DFT results

| formula | space group | system | method | remark | result |
|---|---|---|---|---|---|
| Ga3N2P | Imm2 | (100) surface, 5.1 Å film | PBEsol | - | ionization potential 5.41 eV |
| Hf3Ge2 | P4/mbm | titanium substituting for germanium (Ti_Ge), substituted fraction x = 1/12 | PBEsol | - | density of states within about 0.4 eV of the Fermi level 0.670 states/eV per atom |
| Sn2Se3S | - | 2D form | r2SCAN | - | ionization potential 6.46 eV |
| LaPt4Zn | F-43m | copper substituting for platinum (Cu_Pt), substituted fraction x = 1/16 | r2SCAN+rVV10 | - | density of states within about 0.4 eV of the Fermi level 0.352 states/eV per atom |
| tetragonal YC2 | I4/mmm | tungsten substituting for yttrium (W_Y), substituted fraction x = 1/16 | HSEsol | - | density of states within about 0.4 eV of the Fermi level 0.205 states/eV per atom |
| LuSeO3F | P21/m | (010) surface, 6.9 Å film | HSE06 | - | electron affinity 1.73 eV |
| ZnTiO3 | P-1 | (001) surface, 10.0 Å film | optB86b-vdW | - | ionization potential 7.48 eV |
| NbCo3Ni3Al | Amm2 | germanium substituting for aluminum (Ge_Al), substituted fraction x = 1/4 | HSE06 | doubtful: the cell isn't fully relaxed | density of states within about 0.4 eV of the Fermi level 0.341 states/eV per atom; spin polarisation near the Fermi level -18.53 %; net spin moment of the cell 19.72 μB; largest spin moment on one atom 1.970 μB |
| Ba5Au2O8 | I4/mmm | neutral native oxygen interstitial (O_i), 30-site supercell | optB88-vdW | doubtful: the moment doesn't fit the electron count, so bands are partly filled on this k-mesh | calculated widest gap near the Fermi level 0.807 eV; calculated gap between filled and empty levels 0.000 eV |
| Ni3Au2CuSn6 | P-31m | (10-10) surface plane, t_film = 18.3 Å | HSE06 | - | calculated band gap 0.00 eV |
| MgNi2Si2 | I4/mmm | (100) surface plane, t_film = 11.4 Å | r2SCAN | - | surface energy 1.49 J/m² |
| Sc2PAs | R-3m | - | r2SCAN | - | lattice constant a 3.813 Å; lattice constant c 18.71 Å; density 4.139 g/cm³; mean distance to the nearest neighbour 2.685 Å; shortest distance between two atoms 2.671 Å |